Computed values

Task: estimate the r2SCAN on HSE06 geometries result for the (F_{O} + C_{O}) complex in polar orthorhombic HfO₂ [Pca2₁] (charge +2, spin 1/2, on the O site with 3 Hf at a mean 2.10 Å and the O site with 3 Hf at a mean 2.10 Å, about C1 symmetry, nucleus: F with 3 Hf at 2.15 to 2.43 Å, part of the defect, 2.76 Å from the atom with the most spin) (remark: the electron may be partly the host's own; in a test radical the isotropic part was over 25% off the all-electron value).
Answer: isotropic ¹⁹F hyperfine coupling a 64.8 MHz and axial ¹⁹F hyperfine coupling b (A∥ = a + 2b) 20.0 MHz